Simulation summary

formula	system	method	remark	result
gas-phase reaction Ni(CO)3(thf) → Ni(CO)2(thf) + CO	thf: tetrahydrofuran	PBE0-D3(BJ)	this method missed its lab check	enthalpy of bond dissociation at 298 K 107.6 kJ mol⁻¹; reaction entropy ΔS$_r$ (298 K, 1 bar) 144 J/(mol K)
gas-phase reaction CFCl3 → CFCl2 + Cl	-	r2SCAN-D4//PBE0-D3(BJ)	-	enthalpy of bond dissociation at 298 K 296.8 kJ mol⁻¹
gas-phase reaction GeCl3(iPr-amd) → GeCl3 + iPr-amd	iPr-amd: N,N'-diisopropylacetamidinato	ωB97M(2)//PBE0-D3(BJ)	not checked against measurements	enthalpy of bond dissociation at 298 K 335.5 kJ mol⁻¹
the gas-phase reaction BI2 → BI + I	-	r2SCAN-D4//PBE0-D3(BJ)	not checked against measurements	enthalpy of bond dissociation at 298 K 242.9 kJ mol⁻¹
gas-phase reaction SnH3F → SnH3 + F	-	PBE0-D3(BJ)	-	enthalpy of bond dissociation at 298 K 476.5 kJ mol⁻¹; reaction entropy ΔS$_r$ (298 K, 1 bar) 134 J/(mol K)
the gas-phase reaction Zn(acac)2(NCMe) → Zn(acac)2 + MeCN	NCMe: acetonitrile, acac: acetylacetonato	ωB97M-V//PBE0-D3(BJ)	not checked against measurements; a ligand is only loosely held	enthalpy of bond dissociation at 298 K 21.9 kJ mol⁻¹; ΔG$_r$ at 298 K and 1 bar -15 kJ mol⁻¹; ΔG$_r$ at 500 K and 1 bar -43 kJ mol⁻¹; ΔG$_r$ at 700 K and 1 bar -71 kJ mol⁻¹
gas-phase reaction TeMe(NEtMe) → TeMe + NEtMe	-	PBE0-D3(BJ)	not checked against measurements; spin-orbit coupling is treated only roughly	enthalpy of bond dissociation at 298 K 160.3 kJ mol⁻¹; reaction entropy ΔS$_r$ (298 K, 1 bar) 174 J/(mol K)
gas-phase reaction SnH3(NEt2) → SnH3 + NEt2	-	PBE0-D3(BJ)	not checked against measurements	enthalpy of bond dissociation at 298 K 233.2 kJ mol⁻¹; reaction entropy ΔS$_r$ (298 K, 1 bar) 168 J/(mol K)
the gas-phase reaction SnEt4 → SnEt3 + Et	-	ωB97M(2)//PBE0-D3(BJ)	-	enthalpy of bond dissociation at 298 K 277.1 kJ mol⁻¹
gas-phase reaction Sn(SiMe3)4 → Sn(SiMe3)3 + SiMe3	-	PBE0-D3(BJ)	-	enthalpy of bond dissociation at 298 K 276.2 kJ mol⁻¹; reaction entropy ΔS$_r$ (298 K, 1 bar) 212 J/(mol K)
gas-phase reaction InMe(OH)2 → InMe(OH) + OH	-	PBE0-D3(BJ)	not checked against measurements	enthalpy of bond dissociation at 298 K 351.4 kJ mol⁻¹; reaction entropy ΔS$_r$ (298 K, 1 bar) 153 J/(mol K)
gas-phase reaction Ta(NtBu)Me3 → Ta(NtBu)Me2 + Me	-	r2SCAN-D4//PBE0-D3(BJ)	-	enthalpy of bond dissociation at 298 K 320.6 kJ mol⁻¹
gas-phase reaction Ga(tfac)3 → Ga(tfac)2 + tfac	tfac: trifluoroacetylacetonato	ωB97M(2)//PBE0-D3(BJ)	not checked against measurements	enthalpy of bond dissociation at 298 K 410.7 kJ mol⁻¹
gas-phase reaction SnF4(OH2) → SnF4 + H2O	-	PBE0-D3(BJ)	not checked against measurements	enthalpy of bond dissociation at 298 K 66.9 kJ mol⁻¹; reaction entropy ΔS$_r$ (298 K, 1 bar) 124 J/(mol K)
the gas-phase reaction CoCp(C2Me2)(CO) → CoCp(C2Me2) + CO	C2Me2: 2-butyne	r2SCAN-D4//PBE0-D3(BJ)	this method missed its lab check; a ground state's spin is unsure	enthalpy of bond dissociation at 298 K 144.4 kJ mol⁻¹
gas-phase reaction GaH2F → GaH2 + F	-	r2SCAN-D4//PBE0-D3(BJ)	not checked against measurements	enthalpy of bond dissociation at 298 K 548.7 kJ mol⁻¹
gas-phase reaction Pd(PMe3)4 → Pd(PMe3)3 + PMe3	-	ωB97M(2)//PBE0-D3(BJ)	not checked against measurements	enthalpy of bond dissociation at 298 K 94.8 kJ mol⁻¹
the gas-phase reaction SiH3(NsBu2) → SiH3 + NsBu2	-	CCSD(T)//PBE0-D3(BJ)	not checked against measurements	enthalpy of bond dissociation at 298 K 361.4 kJ mol⁻¹
gas-phase reaction WOBr4 → WOBr3 + Br	-	PBE0-D3(BJ)	-	enthalpy of bond dissociation at 298 K 208.7 kJ mol⁻¹; reaction entropy ΔS$_r$ (298 K, 1 bar) 158 J/(mol K)
gas-phase reaction GeMe3(SiH3) → GeMe2(SiH3) + Me	-	ωB97M-V//PBE0-D3(BJ)	-	enthalpy of bond dissociation at 298 K 322.6 kJ mol⁻¹; ΔG$_r$ at 298 K and 1 bar 272 kJ mol⁻¹; ΔG$_r$ at 500 K and 1 bar 237 kJ mol⁻¹; ΔG$_r$ at 700 K and 1 bar 202 kJ mol⁻¹
gas-phase reaction AsCl2(OiPr) → AsCl2 + OiPr	-	ωB97M(2)//PBE0-D3(BJ)	not checked against measurements	enthalpy of bond dissociation at 298 K 327.9 kJ mol⁻¹
gas-phase reaction AlH2Ph → AlH2 + Ph	-	r2SCAN-D4//PBE0-D3(BJ)	not checked against measurements	enthalpy of bond dissociation at 298 K 359.4 kJ mol⁻¹
gas-phase reaction La(SH)3 → La(SH)2 + SH	-	PBE0-D3(BJ)	not checked against measurements	enthalpy of bond dissociation at 298 K 388.1 kJ mol⁻¹; reaction entropy ΔS$_r$ (298 K, 1 bar) 159 J/(mol K)
the gas-phase reaction Zr(MeCp)(NEtMe)3 → Zr(MeCp)(NEtMe)2 + NEtMe	-	PBE0-D3(BJ)	not checked against measurements	enthalpy of bond dissociation at 298 K 329.4 kJ mol⁻¹; reaction entropy ΔS$_r$ (298 K, 1 bar) 216 J/(mol K)